Simulation summary

When ordered Hg0.75Zn0.25S0.75Te0.25 in R3m is calculated with DFT-HSE06, the volume is 27 Å³/atom.